DFT results

Within DFT-PBEsol, Zr2Ti3N5 (Immm) is found to have a volume of 10.4 Å³ per atom. Nb2Ru6TaTi3 (P-3m1) was studied in r2SCAN+SOC (remark: doubtful: it includes the strain energy of another functional's geometry), where its formation energy equals -0.57 eV per atom. Al_In^{0} in Al5In2Sb7 (Imm2) (28-atom cell) was studied in DFT-HSE06, where its computed widest gap near the Fermi level equals 1.627 eV and its computed gap between filled and empty levels equals 1.627 eV. BC4CuN4 (P-43m) was studied in DD-RSH-CAM, where its computed widest gap near the Fermi level equals 7.496 eV and its computed gap between filled and empty levels equals 7.496 eV. Within DFT-PBEsol, H_i^{0} in AsIn4NP2 (Pmm2) (32-atom cell, from the pure elements) is found to have a formation energy of 0.29 eV. InSb (101) (P4_2/mnm) (12.0 Å film) was studied in PBEsol+D3(BJ) (remark: doubtful: it includes the strain energy of another functional's geometry), where its surface energy equals 0.58 J/m². Within DFT-r2SCAN, AgAlSe4Zn2 (Fmm2) is found to have an electron effective mass of 0.14 electron masses. V_In^{0} (site 1 of 2) in AlIn2N6Sc3 (Pmm2) (48-atom cell, from the pure elements) was studied in SevenNet-l3i5 (machine-learned potential), where its formation energy equals 2.14 eV. Sb substituting for Bi in La5Cu2Bi (I4/mcm) (1 in 4) was studied in r2SCAN+rVV10, where its density of states within about 0.4 eV of the Fermi level equals 1.104 states/eV per atom. Within rVV10, Br_Te (site 2 of 4) in ordered In0.125Ga0.875Te0.5S0.5 (P3m1) (1 in 12) is found to have a substitution energy of -0.27 eV. Fe4Sn6Y (001) (I-42m) (4.7 Å film) was studied in DFT-r2SCAN, where its work function equals 4.35 eV. Within MACE-MPA-0 (machine-learned potential), the (001) surface of Ir5Rh4 (I4/mmm) (7.6 Å film) is found to have a surface energy of 2.65 J/m².